With PBEsol on HSE06 geometries, we obtain for Co on Y's site in cubic Y2O3 in Ia-3 (charge -2, spin 1, on the Y site with 6 O at a mean 2.28 Å, about C1 symmetry, nucleus: Y with 6 O at 2.21 to 2.36 Å, 3.26 Å from the atom with the most spin) (remark: hardly checked against measurements for such a metal; the isotropic part lacks core polarization) an isotropic ⁸⁹Y hyperfine coupling a of 2.44 MHz and an axial ⁸⁹Y hyperfine coupling b (A∥ = a + 2b) of 0.26 MHz.